Computed values

Within r2SCAN+rVV10, a surface N atom (bonded to 2 H and Si, and to Hf of the adsorbate; donating an H bond to N; 0.1 Å above the adsorbate-free surface's top heavy atom; one of 2 alike) beside the adsorbed product of the step N-H* + N-Hf(NH2)3* → (N)2Hf(NH2)2* + NH3 (earlier: HfCl4 binds at N-H and loses Cl as HCl, then NH3 replaces the grafted group's Cl with NH2, releasing HCl (three times)) on β-Si3N4(0001) slab terminated by 6.0 NH2 and 6.0 NH per square nanometer of surface (at a coverage of 0.67/nm²) (remark: the product may have lower forms) is found to have a shortest bond length N-H of 1.01 Å, a longest bond length N-H of 1.02 Å, a bond length N-Si of 1.75 Å, a bond length N-Hf (to the adsorbate) of 2.60 Å and a hydrogen-bond length from H to its acceptor (donated to N) of 2.30 Å.